Calculated properties

r2SCAN meta-GGA predicts that the (111) facet of Cu3Au-type MnPt3 (11.3 Å thick film) has a DOS near E_F (about ±0.2 eV) of 0.782 states/eV per atom, a degree of spin polarisation around E_F of 12.52 % and a largest local magnetic moment (spin contribution) of 4.265 μ_B.
PW91 gives the (001) facet of body-centered cubic gold (14.9 Å thick film) a DOS near E_F (about ±0.2 eV) of 0.290 states/eV per atom.
PBE+D3(BJ) predicts that a nanosheet of NbWSe4 (space group C2/m) (2-layer) has a DOS near E_F (about ±0.2 eV) of 0.548 states/eV per atom.
PW91 predicts that the (11-20) surface of Ti4SiPd (space group P-6m2) (9.0 Å film) has a DOS near E_F (about ±0.2 eV) of 1.505 states/eV per atom.
DFT (PBE) gives a (111)-oriented film of palladium (Pd) (around 9 Å in thickness) a DOS near E_F (about ±0.2 eV) of 2.183 states/eV per atom.
revPBE gives CsRb3 (space group Fm-3m) a DOS near E_F (about ±0.2 eV) of 0.953 states/eV per atom and an average Fermi velocity of 5.375 10⁵ m/s.
DFT (PBEsol) gives the (001) surface of PdAu (space group P2/m) (4.6 Å film) a DOS near E_F (about ±0.2 eV) of 0.910 states/eV per atom.
DFT (PBEsol) predicts that the (001) facet of B20 nickel monosilicide (space group P213) (4.5 Å thick film) has a DOS near E_F (about ±0.2 eV) of 0.403 states/eV per atom.
DFT (PBE) predicts that the (010) facet of C54-titanium disilicide (12.3 Å thick film) has a DOS near E_F (about ±0.2 eV) of 0.502 states/eV per atom.
r2SCAN meta-GGA gives the (11-20) surface of WCo (space group P-6m2) (8.1 Å film) a DOS near E_F (about ±0.2 eV) of 0.780 states/eV per atom, a degree of spin polarisation around E_F of 9.83 % and a largest local magnetic moment (spin contribution) of 1.630 μ_B.
WC predicts that a (110)-oriented film of MgTaN2 (roughly 9 Å in thickness, a {100} face of the cubic parent, outermost magnesium substituted with cadmium) has a DOS near E_F (about ±0.2 eV) of 0.281 states/eV per atom.
optB86b-vdW predicts that TiS2 (space group P-3m1) (remark: doubtful: the average over energy may be far from the value at the Fermi level itself, and can even change the other way) has a DOS near E_F (about ±0.2 eV) of 0.187 states/eV per atom.
DFT (PBE) predicts that the (100) facet of TiVO4 (space group I-4m2) (7.5 Å thick film) has a DOS near E_F (about ±0.2 eV) of 0.354 states/eV per atom, a degree of spin polarisation around E_F of 69.05 % and a largest local magnetic moment (spin contribution) of 0.999 μ_B.
DFT (PBEsol) gives a (110)-oriented film of niobium carbide (NbC) (thickness ≈ 13 Å, W substituted for the outermost Nb) a DOS near E_F (about ±0.2 eV) of 0.385 states/eV per atom.
DFT (PBEsol) gives the (11-20) facet of iron platinum (FePt) (space group R-3m) (8.1 Å thick film) a DOS near E_F (about ±0.2 eV) of 0.891 states/eV per atom, a degree of spin polarisation around E_F of -57.71 % and a largest local magnetic moment (spin contribution) of 3.079 μ_B.
r2SCAN meta-GGA gives the (100) surface of HfZrC (space group Pmn21) (10.0 Å film) a DOS near E_F (about ±0.2 eV) of 0.626 states/eV per atom.
DFT-LDA predicts that SnPt2Se6 (space group C2/m) (remark: doubtful) has a DOS near E_F (about ±0.2 eV) of 0.146 states/eV per atom.
r2SCAN meta-GGA predicts that ZrTiN2 (space group P4/mmm) has a DOS near E_F (about ±0.2 eV) of 0.419 states/eV per atom and an average Fermi velocity of 7.302 10⁵ m/s.
revPBE predicts that the (110) surface of Li2AgSn (space group Fm-3m) (8.9 Å film) (remark: doubtful) has a DOS near E_F (about ±0.2 eV) of 0.345 states/eV per atom.
DFT (PBE) gives a (111)-oriented film of LiZn (thickness ≈ 11 Å, Au substituted for the outermost Li) a DOS near E_F (about ±0.2 eV) of 0.310 states/eV per atom.
r2SCAN meta-GGA gives a (100)-oriented film of SnGe (thickness ≈ 11 Å, Si substituted for the outermost Sn) a DOS near E_F (about ±0.2 eV) of 0.409 states/eV per atom.
DFT (PBEsol) gives the (10-10) facet of RuAl2 (space group P-3m1) (4.9 Å thick film) a DOS near E_F (about ±0.2 eV) of 0.628 states/eV per atom.
DFT-LDA predicts that the (11-20) facet of TiTaSi2 (space group R-3m) (7.2 Å thick film) has a DOS near E_F (about ±0.2 eV) of 0.803 states/eV per atom.
DFT (PBEsol) gives the (001) surface of W2C (space group Pbcn) (7.8 Å film) a DOS near E_F (about ±0.2 eV) of 0.625 states/eV per atom.